Simulation summary

- a-InGaZnO4 (cooling rate 270 K/ps), Zn atom (bonded to 5 O; 3.03 Å from the defect) at interstitial H (charge +1; as a hydroxyl; nearest metals Ga at 2.3 Å, Ga at 2.7 Å, Zn at 2.7 Å, In at 2.8 Å and Zn at 3.0 Å): HSE06 on r2SCAN geometries (remark: such values missed their lab check; a learned potential made the glass) ⁶⁷Zn quadrupole coupling constant (C_Q) 21.7 MHz